Calculated properties

[r2SCAN] Ti3Mn4Ge4 in Immm: 3d-projected electron count per Ti site in the occupied bands = 2.9, EF-referenced center of mass of the occupied Ti 3d partial DOS = -1.78 eV, 3d-projected electron count per Mn site in the occupied bands = 5.8, EF-referenced center of mass of the occupied Mn 3d partial DOS = -2.52 eV, 4s-projected electron count per Ge site in the occupied bands = 1.4, EF-referenced center of mass of the occupied Ge 4s partial DOS = -9.53 eV
[r²SCAN+rVV10] triclinic Tl₂PbZnBr₆ in #1: 3d-projected electron count per Zn site in the occupied bands = 10, barycentre of the filled part of the Zn 3d band referenced to the valence band edge Ev = -5.90 eV, 4p-projected electron count per Br site in the occupied bands = 5.5, barycentre of the filled part of the Br 4p band referenced to the valence band edge Ev = -1.54 eV
[r2SCAN] monoclinic BaPt₂Ge₂ in #15: 5p-projected electron count per Ba site in the occupied bands = 6.0, EF-referenced center of mass of the occupied Ba 5p partial DOS = -13.94 eV, 5d-projected electron count per Pt site in the occupied bands = 9.0, EF-referenced center of mass of the occupied Pt 5d partial DOS = -3.86 eV, 4s-projected electron count per Ge site in the occupied bands = 1.5, EF-referenced center of mass of the occupied Ge 4s partial DOS = -9.14 eV
[r2SCAN] cubic Laves phase PuNi₂ in #227: 6d-projected electron count per Pu site in the occupied bands = 2.7, EF-referenced center of mass of the occupied Pu 6d partial DOS = -2.99 eV, 5f-projected electron count per Pu site in the occupied bands = 5.4, EF-referenced center of mass of the occupied Pu 5f partial DOS = -1.17 eV, 3d-projected electron count per Ni site in the occupied bands = 8.8, EF-referenced center of mass of the occupied Ni 3d partial DOS = -1.97 eV
[r2SCAN] ZrFeCoAl in F-43m: 3p-projected electron count per Al site in the occupied bands = 2.5, EF-referenced center of mass of the occupied Al 3p partial DOS = -2.90 eV
[r2SCAN] tetragonal Sc₂Ni₂Rh₄B in #139: 3d-projected electron count per Sc site in the occupied bands = 1.8, EF-referenced center of mass of the occupied Sc 3d partial DOS = -2.41 eV, 3d-projected electron count per Ni site in the occupied bands = 8.8, EF-referenced center of mass of the occupied Ni 3d partial DOS = -1.89 eV, 4d-projected electron count per Rh site in the occupied bands = 8.3, EF-referenced center of mass of the occupied Rh 4d partial DOS = -2.65 eV
[r2SCAN] Ba2Ca3Pd2 in C2/m: 5p-projected electron count per Ba site in the occupied bands = 6.0, EF-referenced center of mass of the occupied Ba 5p partial DOS = -14.27 eV, 4d-projected electron count per Pd site in the occupied bands = 9.7, EF-referenced center of mass of the occupied Pd 4d partial DOS = -2.86 eV
[r²SCAN+rVV10] monoclinic NpP₂O₆F₂ in #12: 2p-projected electron count per O site in the occupied bands = 4.9, barycentre of the filled part of the O 2p band referenced to the valence band edge Ev = -4.03 eV, 2p-projected electron count per F site in the occupied bands = 5.5, barycentre of the filled part of the F 2p band referenced to the valence band edge Ev = -6.36 eV
[r²SCAN+rVV10] orthorhombic BaAgScTe₃ in #63: 4d-projected electron count per Ag site in the occupied bands = 9.9, barycentre of the filled part of the Ag 4d band referenced to the valence band edge Ev = -4.68 eV, 5p-projected electron count per Ba site in the occupied bands = 6.0, barycentre of the filled part of the Ba 5p band referenced to the valence band edge Ev = -13.77 eV, 3d-projected electron count per Sc site in the occupied bands = 1.7, barycentre of the filled part of the Sc 3d band referenced to the valence band edge Ev = -2.47 eV
[r2SCAN] Ag2Cr2O7 in P-1: 4d-projected electron count per Ag site in the occupied bands = 9.7, barycentre of the filled part of the Ag 4d band referenced to the valence band edge Ev = -1.59 eV, 3d-projected electron count per Cr site in the occupied bands = 3.9, barycentre of the filled part of the Cr 3d band referenced to the valence band edge Ev = -4.62 eV, 2p-projected electron count per O site in the occupied bands = 4.7, barycentre of the filled part of the O 2p band referenced to the valence band edge Ev = -3.53 eV
[r2SCAN] orthorhombic MgInSn₂ in #63: 5s-projected electron count per In site in the occupied bands = 1.6, EF-referenced center of mass of the occupied In 5s partial DOS = -4.60 eV, 5p-projected electron count per In site in the occupied bands = 1.8, EF-referenced center of mass of the occupied In 5p partial DOS = -3.32 eV, 5s-projected electron count per Sn site in the occupied bands = 1.6, EF-referenced center of mass of the occupied Sn 5s partial DOS = -6.87 eV
[r²SCAN+rVV10] BiInTe3 in P21/m: 5s-projected electron count per Te site in the occupied bands = 1.8, barycentre of the filled part of the Te 5s band referenced to the valence band edge Ev = -10.75 eV, 5p-projected electron count per Te site in the occupied bands = 4.3, barycentre of the filled part of the Te 5p band referenced to the valence band edge Ev = -2.19 eV